## Cr2TiNbO8 [Imm2], transition: Curie
PBE+U fit to orders, mean field results
Curie temperature T_C in the mean-field approximation (energy-mapping method): 416 K

## Fr2CsTe2 [R-3m]
HSE06 results
calculated energy band gap: 1.9 eV

## Al2(CN2)3 [C2/m]
r²SCAN results
density ρ: 2.49 g/cc
energy above the convex hull of competing phases: 96 meV atom⁻¹
cohesive energy per atom: 5.84 eV/atom

## Eu2HfO4 [P2_1/c]
r²SCAN results
formation energy per atom: -3.4 eV/atom

## IrSbP [P21212]
r²SCAN results
formation energy per atom: -0.6 eV/atom

## YO(OH) [Pmn2_1]
r2SCAN+rVV10 results
formation energy per atom: -2.9 eV/atom

## MnSb2O6 [P-31m], double counting: following, kelvin: 600
PBEsol+DMFT at 600 K results
magnetic-ion contribution to the states at the poorer edge of the DMFT gap (0 if there is no gap or a wide band sets it): 0.0 %
average long-lived magnetic moment of the Mn atoms from DMFT: 4.9 μB

## KAgVF7 [Imma]
r2SCAN+U results
magnetization M: 0.0 μ_B/atom

## MgTiF6 [R-3]
r²SCAN results
magnetization M: 0.0 μ_B/atom

## (POCl3)(Cl2) [Cm]
PBE+D3 results
formation energy per atom: -0.9 eV/atom

## IrBS3 [C2/c]
HSE06 results
calculated energy band gap: 1.3 eV

## NbIrGe [Pnma]
r²SCAN results
magnetization M: 0.0 μ_B/atom

## CsK2Zn3As3 [P6_3/mcm]
HSE06 results
calculated E_g^dir: 1.16 eV

## NaLi2Sb [Fm-3m]
HSE06 results
formation energy per atom: -0.7 eV/atom

## TiVC2 [I4_1/amd]
r²SCAN results
magnetization M: 0.0 μ_B/atom

## Cu3SCl [Pm-3m]
r²SCAN results
V/N: 17 Å3/atom

## Na3CuFe4O8 [P1]
r²SCAN results
V/N: 13 Å3/atom

## CaTa2F12 [P2/m]
r2SCAN+rVV10 results
V/N: 15 Å3/atom

## NaVMoO6 [Cm]
G₀W₀@r2SCAN, before the exciton results
calculated G0W0 band gap without excitonic effects: 4.78 eV

## CsXeF3 [P63/mmc]
r2SCANh results
calculated energy band gap: 2.6 eV

## FeGeO3(OH) [Pmn2_1]
r2SCAN+U results
V/N: 9 Å3/atom

## Ca8Zr7TiF48 [Fm-3m]
PBE0 results
V/N: 19 Å3/atom

## Tl5Be3F11 [P3m1]
r2SCAN+rVV10 results
magnetization M: 0.0 μ_B/atom

## GaVO4 [C222_1]
r2SCAN+U results
formation energy per atom: -2.2 eV/atom